MnPTe3, sheet
functional: PET-OMat-S (machine-learned potential)
average in-plane Young's modulus of the sheet: 34.95 N/m

titanium dioxide (TiO₂), 2D slab
functional: CHGNet 0.3.0 (machine-learned potential)
average in-plane Young's modulus of the sheet: 95.02 N/m

molybdenum ditelluride (MoTe₂), 2D slab
functional: DFT (PBE)
average in-plane Young's modulus of the sheet: 78.80 N/m

molybdenum dioxide (MoO₂), 2D slab
functional: PET-MAD-S 1.6 (machine-learned potential)
average in-plane Young's modulus of the sheet: 234.8 N/m

molybdenum disulfide (MoS₂), 2D slab
functional: PW91
average in-plane Young's modulus of the sheet: 122.5 N/m

ordered AlTe₀.₅Se₀.₅, 2D slab
functional: DFT (PBEsol)
average in-plane Young's modulus of the sheet: 62.39 N/m

SnPbAs₂, 2D slab
functional: PET-OMat-S (machine-learned potential)
average in-plane Young's modulus of the sheet: 46.82 N/m

molybdenum diselenide (MoSe₂), 2D slab
functional: GFN1-xTB (tight binding)
average in-plane Young's modulus of the sheet: 74.25 N/m

HfSSe, sheet
functional: PET-OMat-S+D3(BJ) (machine-learned potential)
average in-plane Young's modulus of the sheet: 70.50 N/m

CdZnCl4, sheet
functional: DFT (PBE)
average in-plane Young's modulus of the sheet: 27.47 N/m

GeSSe, sheet
functional: PW91
remark: doubtful: the smearing may have much effect on the result
average in-plane Young's modulus of the sheet: 57.45 N/m

Sn₂GeS₆, 2D slab
functional: DFT (PBE)
average in-plane Young's modulus of the sheet: 71.07 N/m